Simulation summary

RPBE gives the HI adsorption complex on clean Co(0001) (coverage 1.19 per nm², intact) (remark: at best metastable, as a reacted form is lower in r2SCAN+rVV10) a shortest bond from adsorbate I to surface Co of 2.79 Å.
rev-vdW-DF2 gives SiH2I2 adsorbed on bare CoSi2(111), ending in a Si-Co-Si trilayer (coverage 0.91 per nm², intact) (remark: at best metastable, as a reacted form is lower in r2SCAN+rVV10) a shortest bond from adsorbate I to surface Co of 2.70 Å.
rev-vdW-DF2 predicts that CoSi(100) slab, Co/Si-terminated, with adsorbed atomic I has a shortest I–Co bond length between adsorbate and surface of 2.57 Å and a shortest I–Si bond length between adsorbate and surface of 2.76 Å.